Calculated properties

Task: estimate the DFT-PBE result for HfTi3Si4 (space group P21/m).
Answer: density of states within about 0.4 eV of the Fermi level 0.400 states/eV per atom

Q: What does DFT-PBEsol give for LiNO3 (space group R-3c) (+1.5% [11-20] uniaxial strain)?
A: The lattice constant a is 4.692 Å, the lattice constant c is 14.85 Å, the density is 2.403 g/cm³, the mean distance to the nearest neighbour is 1.433 Å, the shortest distance from O to its first shell of neighbours is 1.261 Å and the longest distance from O to its first shell of neighbours is 1.261 Å.
In experiments on unstrained LiNO3 (R-3c), the density is 2310 kg/m³ (solid near melting temperature). In experiments on unstrained LiNO3 (calcite type (NaNO3 structure), hexagonal cell, R-3c), a = 4.692, c = 15.206 Å (293 K).

Task: estimate the DFT-PBEsol result for cubic HfSrO3.
Answer: energy relative to the Cmcm structure 39.55 meV/atom

Task: estimate the PBE+D3(BJ) result for ordered Hf0.5Ti0.5I4 (space group P2) (-0.5% [100] uniaxial strain).
Answer: hole mass (harmonic mean over directions) 0.555 m_e, energy relative to the unstrained cell 0.109 meV/atom and uniaxial stress, positive in tension -0.166 GPa